At the rev-vdW-DF2 level, solid Zr(C16H29Si)(C7H7) (C16H29Si has SMILES Cc1c(C(C)C)c(C(C)C)c(C)[c-]1[Si](C)(C)C, C7H7 has SMILES C1=CC=C[CH-]C=C1) (molecular crystal, space group Cmce, 4 formula units per primitive cell) shows a Zr-C bond length (avg.) of 2.419 Å, a minimum intermolecular C–H distance of 2.71 Å, a minimum intermolecular H–H distance of 2.19 Å and a minimum intermolecular C–C distance of 3.49 Å.